Computed values

formula	case	functional	remark	C 1s BE (vs. E_vac of the adsorbate-free surface, one-point calibration to experiment) [eV]
amorphous SiO2 with a surface OH density of 4.1 nm⁻²	C atom (bonded to H, C and N; one of 2 alike) of intact adsorbed 1,3-dimethylimidazol-2-ylidene, coverage 0.69 per nm²	PBEsol ΔSCF on r2SCAN+rVV10 geometries	its lab check passed, but had no case like this; one small patch, and a learned potential made the glass; the surface is metastable, as it has a lower form; at best metastable, as a reacted form is lower	292.10
Si(100)-(2×1), with one H on each dimer atom	C atom (in C5H3F6O2; bonded to H, O and 2 C) of reacted hexafluoroacetylacetone (enol) (turned into C5H3F6O2 (with H from the slab, on Si)), coverage 0.85 per nm²	r2SCAN ΔSCF on r2SCAN+rVV10 geometries	its lab check passed, but had no case like this; other products may be lower	291.99